Calculated properties

| compound | system | functional | remark | result |
|---|---|---|---|---|
| W(110) (clean surface) | TaCl5 adsorbed on a full inhibitor layer of aniline (bound by aniline → C6H6N* + ½ H2; 2.0 per nm²), supercell area 1.48 nm², p_gas = 10 Pa | transition-state theory on rev-vdW-DF2//r2SCAN+rVV10 | not checked against measurements; the inhibitors move aside, over an unknown barrier; with estimated vibrations | log10 of the equilibrium fractional coverage by the intact molecule, ignoring reactions (400 °C) 0.0 |
| non-crystalline HfO2 with 6.7 surface OH groups per square nanometer | chlorotrimethylsilane adsorbed, supercell area 1.19 nm², p_gas = 10 Pa | transition-state theory on HSE06-D3(BJ)//r2SCAN+rVV10 | not checked against measurements; one patch of a glass that a learned potential made | log10 of the equilibrium fractional coverage by the intact molecule, ignoring reactions (250 °C) -3.1 |
| amorphous MoO3 slab with a surface OH density of 4.1 per nm², modeling the native oxide on molybdenum | MoCl5 adsorbed, supercell area 1.46 nm², p_gas = 10 Pa | transition-state theory on optB88-vdW//r2SCAN+rVV10 | not checked against measurements; one patch of a glass that a learned potential made | log10 of the equilibrium fractional coverage by the intact molecule, ignoring reactions (250 °C) -2.7 |
| AlN(0001), with NH2 on three in four of the top Al atoms and NH3 on the rest, carrying the product of N-H* + Mo(NtBu)2(NMe2)2 → N-Mo(NtBu)2(NMe2)* + HNMe2 | H2 adsorbed, 1.00 nm² cell, gas at 10 Pa | transition-state theory on HSE06-D3(BJ)//r2SCAN+rVV10 | not checked against measurements; the polar slab has an unscreened field; the precursor's own reaction is doubtful | log10 of the equilibrium fractional coverage by the intact molecule, ignoring reactions (250 °C) -6.3 |
| non-crystalline Al2O3 with 7.2 surface OH groups per square nanometer | MoO2Cl2 adsorbed on a full inhibitor layer of butyltrihydroxysilane (bound by Si(nBu)(OH)3 + OH* → SiC4H11O3* + H2O; 3.6 per nm²), supercell area 1.11 nm², p_gas = 10 Pa | transition-state theory on ωB97M-V//r2SCAN+rVV10 | not checked against measurements; one patch of a glass that a learned potential made; the slab has a lower form; with estimated vibrations | log10 of the equilibrium fractional coverage by the intact molecule, ignoring reactions (400 °C) -6.2 |
| a-Si3N4 slab terminated by NH2 (4.3 nm⁻²) and NH (4.3 nm⁻²) | (cyclopentadienyl)trimethoxohafnium adsorbed on a full inhibitor layer of acetylacetone (enol) (bound by Hacac + NH2* → C5H7O2* + NH3; 3.4 per nm²), supercell area 1.16 nm², p_gas = 10 Pa | transition-state theory on rev-vdW-DF2//r2SCAN+rVV10 | not checked against measurements; one patch of a glass that a learned potential made; the slab has a lower form; with estimated vibrations | log10 of the equilibrium fractional coverage by the intact molecule, ignoring reactions (250 °C) -7.8 |
| Cu(111) (clean surface) | RuO4 adsorbed on a full inhibitor layer of methanethiol (bound by MeSH → CH3S* + ½ H2; 6.1 per nm²), less one molecule per cell,, supercell area 1.48 nm², p_gas = 10 Pa | transition-state theory on optB88-vdW//r2SCAN+rVV10 | not checked against measurements; the inhibitors move aside, over an unknown barrier; with estimated vibrations | log10 of the equilibrium fractional coverage by the intact molecule, ignoring reactions (250 °C) 0.0 |
| Si(100)-(2×1), with one NH2 and one H on each dimer, and every NH2 on the same side of the row | aniline adsorbed, 1.18 nm² cell, gas at 10 Pa | transition-state theory on ωB97M-V//r2SCAN+rVV10 | not checked against measurements | log10 of the equilibrium fractional coverage by the intact molecule, ignoring reactions (250 °C) -7.0 |
| Mo(110) (clean surface) | benzoic acid adsorbed, supercell area 1.12 nm², p_gas = 10 Pa | transition-state theory on rev-vdW-DF2//r2SCAN+rVV10 | this method missed its lab check on desorption | log10 of the equilibrium fractional coverage by the intact molecule, ignoring reactions (250 °C) 0.0 |
| bare Ru(0001) | bis(ethylcyclopentadienyl)ruthenium adsorbed on a full inhibitor layer of methoxytrimethylsilane (bound by SiMe3(OMe) → SiC4H11O* + ½ H2; 2.5 per nm²), less one molecule per cell,, 1.57 nm² cell, gas at 10 Pa | transition-state theory on optB88-vdW//r2SCAN+rVV10 | not checked against measurements; with estimated vibrations | log10 of the equilibrium fractional coverage by the intact molecule, ignoring reactions (250 °C) -4.9 |
| TiN(111), with a full layer of O in the places of the next N, and H on one O in three | dicarbonyl(methylcyclopentadienyl)(nitrosyl)molybdenum adsorbed, 0.93 nm² cell, gas at 10 Pa | transition-state theory on optB88-vdW//r2SCAN+rVV10 | not checked against measurements | log10 of the equilibrium fractional coverage by the intact molecule, ignoring reactions (250 °C) -5.1 |
| α-cristobalite SiO2(101) with a surface NH2 density of 4.9 nm⁻² | (dimethylamino)trimethylsilane adsorbed, supercell area 1.63 nm², p_gas = 10 Pa | transition-state theory on rev-vdW-DF2//r2SCAN+rVV10 | not checked against measurements; the slab has a lower form; the surface is metastable, as it has a lower form | log10 of the equilibrium fractional coverage by the intact molecule, ignoring reactions (250 °C) -8.0 |